First-principles data

At the HSE06 level, a pair made of a C-for-N substitution and a Mg-for-B substitution in h-boron nitride (#194) (at the measured lattice, charge +1, spin 1/2, about Cs symmetry, nucleus: B with 2 N at 1.42 to 1.45 Å and 1 C at 1.49 Å, 2.93 Å from the atom with the most spin, mean of 2 alike) (remark: in a test radical the isotropic part was over 25% off the all-electron value) shows an a_iso(¹¹B) of 10.7 MHz and an axial part b of the boron-11 hyperfine tensor (where A∥ = a + 2b) of -1.79 MHz.